Simulation summary

MnCl2(10-14), reaction Mn(HCOO)2* → Mn vacancy + Mn(HCOO)2(g) at a top Mn atom (originally bonded to 5 Cl), 1.58 nm² cell / r²SCAN+rVV10 (remark: not checked against measurements) / ΔE_des of the etch product 2.95 eV
fluorine-terminated m-HfO₂(-111) with a F surface density of 18.3 nm⁻², reaction Hf(OiPr)4* → Hf vacancy + Hf(OiPr)4(g) at a top Hf atom (originally bonded to 6 F; already out on the surface, 6.3 Å from its lattice site), rebuilt surface geometry, in-plane cell area 1.31 nm² / ωB97M-V//r²SCAN+rVV10 (remark: not checked against measurements; includes a rearrangement of the surface; the surface has many rebuilt forms, and lower ones may exist; the surface is metastable, as it has a lower form) / ΔE_des of the etch product 4.39 eV
β-ZrF₄(100) slab, reaction Zr(PEt3)* + 4 F* → Zr vacancy + ZrF4(PEt3)(g) at a top Zr atom (originally bonded to 6 F), 1.54 nm^2 surface supercell / ωB97M-V//r²SCAN+rVV10 (remark: not checked against measurements) / ΔE_des of the etch product 4.39 eV
α-AlF₃(01-12) with one extra AlF₃ formula unit, reaction Al(CF3COO)* + 2 F* → AlF2(CF3COO)(g) at the added Al atom (originally bonded to 5 F), 1.92 nm^2 surface supercell / rev-vdW-DF2//r²SCAN+rVV10 (remark: not checked against measurements; a state may be metastable) / ΔE_des of the etch product 2.84 eV
clean bixbyite Y₂O₃(111), reaction Y(OCH3)3* + 3 H* (on O) → Y vacancy holding 3 H + Y(OCH3)3(g) at a top Y atom (originally bonded to 5 O), 1.94 nm^2 surface supercell / RPBE//r²SCAN+rVV10 (remark: not checked against measurements) / ΔE_des of the etch product 4.33 eV
fluorine-terminated rutile SnO₂(110) at 9.3 F nm⁻², reaction Sn(PMe3)* + 4 F* → Sn vacancy + SnF4(PMe3)(g) at a top Sn atom (originally bonded to 5 O and 1 F), 1.29 nm^2 surface supercell / HSE06-D3(BJ)//r²SCAN+rVV10 (remark: not checked against measurements; a state may be metastable; sensitive to the slab's thickness) / ΔE_des of the etch product 4.71 eV
HfF₄ (100) with one HfF₄ unit added, reaction Hf(HCOO)3* + F* → HfF(HCOO)3(g) at the added Hf atom (originally bonded to 6 F), 1.52 nm^2 surface supercell / RPBE//r²SCAN+rVV10 (remark: not checked against measurements) / ΔE_des of the etch product 0.69 eV